1. WGeSi (space group I4mm), (100) surface, 6.6 Å film: DFT (PBE) average nearest-neighbor distance 2.593 Å, slab thickness d between the centres of the outermost atoms 5.217 Å, shortest interatomic distance d_min 2.539 Å
2. monoclinic Al5Co2 (space group C2/m, No. 12), (100)-oriented surface, 4.2 Å film: DFT (PBE) average nearest-neighbor distance 2.576 Å, slab thickness d between the centres of the outermost atoms 3.756 Å, shortest interatomic distance d_min 2.553 Å
3. TiTaC2 (space group R-3m), (10-10) surface, 3.6 Å film: DFT (PBEsol) average nearest-neighbor distance 2.052 Å, slab thickness d between the centres of the outermost atoms 2.311 Å, shortest interatomic distance d_min 2.037 Å
4. TaWN2 (space group Imm2), (100) surface, 8.8 Å film: DFT (PBE) average nearest-neighbor distance 2.140 Å, slab thickness d between the centres of the outermost atoms 7.157 Å, shortest interatomic distance d_min 2.069 Å
5. MoP2 (space group C2/m), (100) surface, 14.9 Å film: DFT (PBE) average nearest-neighbor distance 2.411 Å, slab thickness d between the centres of the outermost atoms 13.09 Å, shortest interatomic distance d_min 2.223 Å
6. Ga2SbAs (space group P4mm), sheet, 1 layer: PBE+D3(BJ) average nearest-neighbor distance 2.635 Å, geometric thickness (center to center of the outermost atoms) 3.434 Å, unit-cell edge length a 4.106 Å
7. orthorhombic TiHfN (space group Cmmm, No. 65), (010)-oriented surface, 14.9 Å film: DFT (PBEsol) average nearest-neighbor distance 2.114 Å, slab thickness d between the centres of the outermost atoms 14.03 Å, shortest interatomic distance d_min 2.069 Å
8. L12 Ni3Mn (space group Pm-3m), (111) surface, 8.1 Å film: DFT (PBEsol) average nearest-neighbor distance 2.446 Å, slab thickness d between the centres of the outermost atoms 6.201 Å, shortest interatomic distance d_min 2.440 Å
9. orthorhombic ZnHgCdTe3 (space group Imm2, No. 44), (010)-oriented surface, 11.4 Å film: DFT (PBE) average nearest-neighbor distance 2.744 Å, slab thickness d between the centres of the outermost atoms 9.669 Å, shortest interatomic distance d_min 2.622 Å
10. TaSe2 (space group P63/mmc), sheet, 1 layer: PBE+D3(BJ) average nearest-neighbor distance 2.600 Å, geometric thickness (center to center of the outermost atoms) 3.361 Å, unit-cell edge length a 3.437 Å
11. orthorhombic Hf4CN (space group Cmmm, No. 65), (010)-oriented surface, 7.5 Å film: DFT (PBEsol) average nearest-neighbor distance 2.209 Å, slab thickness d between the centres of the outermost atoms 6.599 Å, shortest interatomic distance d_min 2.176 Å
12. ZrTaC2 (space group P4/mmm), (110) surface, 9.2 Å film: DFT (PBE) average nearest-neighbor distance 2.214 Å, slab thickness d between the centres of the outermost atoms 6.944 Å, shortest interatomic distance d_min 2.077 Å
13. zinc-blende hafnium monocarbide, (110)-oriented surface, 14.3 Å film: DFT (PBE) average nearest-neighbor distance 2.152 Å, slab thickness d between the centres of the outermost atoms 12.38 Å, shortest interatomic distance d_min 2.108 Å
14. Ni5Li4Ga (space group P4/m), (110) surface, 4.4 Å film: DFT (PBE) average nearest-neighbor distance 2.409 Å, slab thickness d between the centres of the outermost atoms 3.632 Å, shortest interatomic distance d_min 2.342 Å
15. antifluorite Be2B (space group Fm-3m), (311) surface, 11.0 Å film: DFT (PBE) average nearest-neighbor distance 1.916 Å, slab thickness d between the centres of the outermost atoms 9.896 Å, shortest interatomic distance d_min 1.786 Å
16. tetragonal CoMnTi2 (space group P4/mmm, No. 123), (110)-oriented surface, 4.2 Å film: DFT (PBEsol) (remark: doubtful) average nearest-neighbor distance 2.363 Å, slab thickness d between the centres of the outermost atoms 2.114 Å, shortest interatomic distance d_min 2.362 Å
17. cubic GaAlAu (space group F-43m, No. 216), (110)-oriented surface, 6.4 Å film: DFT (PBEsol) average nearest-neighbor distance 2.607 Å, slab thickness d between the centres of the outermost atoms 4.597 Å, shortest interatomic distance d_min 2.587 Å
18. WC-type niobium mononitride (space group P-6m2, No. 187), (11-20)-oriented surface, 4.4 Å film: DFT (PBE) average nearest-neighbor distance 2.115 Å, slab thickness d between the centres of the outermost atoms 2.779 Å, shortest interatomic distance d_min 2.069 Å
19. monoclinic NbCrSe4 (space group P2/m, No. 10), 2D slab, 2 layers: rev-vdW-DF2 average nearest-neighbor distance 2.512 Å, geometric thickness (center to center of the outermost atoms) 9.349 Å, average layer-to-layer distance 6.143 Å
20. cubic argentous oxide (space group Pn-3m, No. 224), (111)-oriented surface, 8.1 Å film: r2SCAN meta-GGA average nearest-neighbor distance 2.063 Å, slab thickness d between the centres of the outermost atoms 6.764 Å, shortest interatomic distance d_min 2.032 Å
21. monoclinic PdSeS (space group P2_1/c, No. 14), (010)-oriented surface, 11.4 Å film: DFT (PBEsol) average nearest-neighbor distance 2.266 Å, slab thickness d between the centres of the outermost atoms 10.57 Å, shortest interatomic distance d_min 2.080 Å
22. SnPb2Se2Te (space group Immm), (100) surface, 4.3 Å film: DFT (PBEsol) average nearest-neighbor distance 2.829 Å, slab thickness d between the centres of the outermost atoms 2.332 Å, shortest interatomic distance d_min 2.759 Å
23. hexagonal PtRu (space group P-6m2, No. 187), (11-20)-oriented surface, 8.2 Å film: r2SCAN meta-GGA average nearest-neighbor distance 2.578 Å, slab thickness d between the centres of the outermost atoms 6.785 Å, shortest interatomic distance d_min 2.473 Å
24. rhombohedral InGaSbBi (space group R3m, No. 160), (11-20)-oriented surface, 4.5 Å film: DFT (PBEsol) average nearest-neighbor distance 2.697 Å, slab thickness d between the centres of the outermost atoms 3.219 Å, shortest interatomic distance d_min 2.611 Å
25. trigonal MnCdTe2 (space group P-3m1, No. 164), (11-20)-oriented surface, 8.1 Å film: DFT-LDA average nearest-neighbor distance 2.790 Å, slab thickness d between the centres of the outermost atoms 7.506 Å, shortest interatomic distance d_min 2.757 Å
26. tetragonal Al3PAs2 (space group I-4m2, No. 119), (100)-oriented surface, 4.0 Å film: DFT (PBEsol) average nearest-neighbor distance 2.357 Å, slab thickness d between the centres of the outermost atoms 2.634 Å, shortest interatomic distance d_min 2.295 Å
27. O1-cobalt dioxide (space group P-3m1, No. 164), 2D slab, 3 layers: r2SCAN+D3(BJ) average nearest-neighbor distance 1.857 Å, geometric thickness (center to center of the outermost atoms) 10.49 Å, average layer-to-layer distance 4.311 Å
28. orthorhombic V3Si4As2 (space group C222, No. 21), (001)-oriented surface, 6.4 Å film: DFT (PBEsol) average nearest-neighbor distance 2.444 Å, slab thickness d between the centres of the outermost atoms 4.565 Å, shortest interatomic distance d_min 2.409 Å
29. monoclinic Y2Cl3 (yttrium sesquichloride) (space group C2/m, No. 12), (010)-oriented surface, 3.8 Å film: DFT (PBE) average nearest-neighbor distance 2.622 Å, slab thickness d between the centres of the outermost atoms 3.995 Å, shortest interatomic distance d_min 2.592 Å
30. CSi3 (space group P3m1), (11-20) surface, 10.1 Å film: r2SCAN meta-GGA average nearest-neighbor distance 1.990 Å, slab thickness d between the centres of the outermost atoms 9.885 Å, shortest interatomic distance d_min 1.814 Å
31. LaBO3, (010) film, about 8 Å thick, with Se for the outermost O: DFT (PBEsol) average nearest-neighbor distance 1.650 Å, geometric thickness (center to center of the outermost atoms) 8.586 Å, distance from a substituted site to the nearest host atom in the film 1.967 Å
32. In2Al3P2As3 (space group R3m), (11-20) surface, 6.2 Å film: DFT (PBE) average nearest-neighbor distance 2.451 Å, slab thickness d between the centres of the outermost atoms 4.940 Å, shortest interatomic distance d_min 2.340 Å